Relaxed structures from a DFT study of perovskite NaTaO3; (111) film at -2% biaxial strain

They can include metastable forms, forms that only their symmetry keeps from distorting, and reference structures, such as a clean host or a free molecule. Many lattices were held, and may come from another functional. Learned potentials proposed many of the starting structures, and made any amorphous part.

A crystal, started in the perovskite structure (NaTaO3), relaxed in PBEsol while clamped as a (111) film:
{"group": "P2_1/c", "cell": {"a": 7.7, "b": 5.392, "c": 5.532, "beta": 91.8}, "sites": [["Na", "4e", 0.251, 0.5074, 0.5303], ["O", "4e", 0.0396, 0.7106, 0.2888], ["O", "4e", 0.2498, 0.0769, 0.4843], ["O", "4e", 0.4606, 0.7124, 0.2847], ["Ta", "2c", 0, 0, 0.5], ["Ta", "2d", 0.5, 0, 0.5]]}

A crystal, started in the perovskite structure (NaTaO3), relaxed in r2SCAN+rVV10 while clamped as a (111) film:
{"group": "P2_1/c", "cell": {"a": 7.653, "b": 5.36, "c": 5.506, "beta": 91.83}, "sites": [["Na", "4e", 0.2512, 0.5091, 0.5371], ["O", "4e", 0.0433, 0.7068, 0.2923], ["O", "4e", 0.2497, 0.0838, 0.4807], ["O", "4e", 0.4571, 0.7079, 0.2887], ["Ta", "2c", 0, 0, 0.5], ["Ta", "2d", 0.5, 0, 0.5]]}

A crystal, started in the perovskite structure (NaTaO3), relaxed in LDA while clamped as a (111) film:
{"group": "P2_1/c", "cell": {"a": 7.612, "b": 5.331, "c": 5.481, "beta": 91.86}, "sites": [["Na", "4e", 0.2513, 0.5092, 0.5367], ["O", "4e", 0.0443, 0.7067, 0.2924], ["O", "4e", 0.2497, 0.0855, 0.4801], ["O", "4e", 0.4561, 0.708, 0.2884], ["Ta", "2c", 0, 0, 0.5], ["Ta", "2d", 0.5, 0, 0.5]]}
